Fe3Ga4 [C2/m, no. 12] | DFT (r2SCAN) | unscreened plasma frequency 1.50 eV | Fermi-surface rms average of vF 1.79 ×10⁵ m/s | λ × ρ0 44.5 ×10⁻¹⁶ Ω m² | smallest principal plasma frequency 1.24 eV | largest intraband plasma frequency 1.71 eV | ρλ product along the best axis 37.8 ×10⁻¹⁶ Ω m²
Pd4Au2Zn3 [C2/m, no. 12] | DFT (r2SCAN) | unscreened plasma frequency 6.67 eV | Fermi-surface rms average of vF 8.97 ×10⁵ m/s | λ × ρ0 10.3 ×10⁻¹⁶ Ω m² | smallest principal plasma frequency 6.36 eV | largest intraband plasma frequency 6.94 eV | ρλ product along the best axis 9.48 ×10⁻¹⁶ Ω m²
Al8Si [I4/mmm] | DFT (r2SCAN) | unscreened plasma frequency 10.59 eV | Fermi-surface rms average of vF 13.5 ×10⁵ m/s | λ × ρ0 6.30 ×10⁻¹⁶ Ω m² | smallest principal plasma frequency 10.53 eV | largest intraband plasma frequency 10.62 eV | ρλ product along the best axis 6.30 ×10⁻¹⁶ Ω m²
ScMgPdGa [F-43m, no. 216] | DFT (r2SCAN) | unscreened plasma frequency 5.82 eV | Fermi-surface rms average of vF 6.64 ×10⁵ m/s | λ × ρ0 10.4 ×10⁻¹⁶ Ω m²
CaMg5Ag2 [Immm, no. 71] | DFT (r2SCAN) | unscreened plasma frequency 6.19 eV | Fermi-surface rms average of vF 8.93 ×10⁵ m/s | λ × ρ0 12.0 ×10⁻¹⁶ Ω m² | smallest principal plasma frequency 5.88 eV | largest intraband plasma frequency 6.45 eV | ρλ product along the best axis 11.1 ×10⁻¹⁶ Ω m²
La6Co2Ir [P-31m, no. 162] | r2SCAN+rVV10 | unscreened plasma frequency 3.44 eV | Fermi-surface rms average of vF 4.27 ×10⁵ m/s | λ × ρ0 18.9 ×10⁻¹⁶ Ω m² | smallest principal plasma frequency 3.29 eV | largest intraband plasma frequency 3.52 eV | ρλ product along the best axis 18.7 ×10⁻¹⁶ Ω m²
MnCoAl2 [P4/mmm] | DFT (r2SCAN) | unscreened plasma frequency 4.77 eV | Fermi-surface rms average of vF 5.74 ×10⁵ m/s | λ × ρ0 13.3 ×10⁻¹⁶ Ω m² | smallest principal plasma frequency 4.14 eV | largest intraband plasma frequency 5.82 eV | ρλ product along the best axis 8.87 ×10⁻¹⁶ Ω m²
CuCr2S4 [Pnma, no. 62] | DFT (r2SCAN) | unscreened plasma frequency 1.11 eV | Fermi-surface rms average of vF 1.24 ×10⁵ m/s | λ × ρ0 53.8 ×10⁻¹⁶ Ω m² | smallest principal plasma frequency 0.89 eV | largest intraband plasma frequency 1.28 eV | ρλ product along the best axis 41.7 ×10⁻¹⁶ Ω m²